Calculated properties

## Si(111) with a HfRu overlayer
r2SCAN with HSE06 band edges results
remark: this method failed its lab check
electron barrier: 0.57 eV
hole barrier: 0.54 eV